First-principles data

At the r2SCAN+rVV10 level, a (001) superlattice of perovskite BaTiO3 and BaZrO3 (3 and 1 cation planes in turn, stress-free, space group Pmc21) (remark: not checked against measurements) shows a largest displacement of O from its ideal site of 0.15 Å. At the r2SCAN+rVV10 level, perovskite BaTiO3 with 1 Zn substituting for Ti and 1 O vacancy per 8 formula units (most stable of the configurations tested, unstressed, monoclinic Cm) (remark: not checked against measurements) shows a largest displacement of O from its ideal site of 0.14 Å.